Simulation summary

Within DFT-HSE06, an O vacancy (V(O)) in α-quartz GeO2 (P3_121) (in its lowest form at each charge) (remark: not checked against measurements) is found to have a relaxation volume (charge 0) of -10.4 Å³, a slope of the formation energy with tensile biaxial strain in the (001) plane (charge 0) of 26 meV/%, a slope of the formation energy with tensile strain under uniaxial stress along [100] (charge 0, minimum over orientations) of 2 meV/% and a slope of the formation energy with tensile strain under uniaxial stress along [100] (charge 0, maximum over orientations) of 22 meV/%.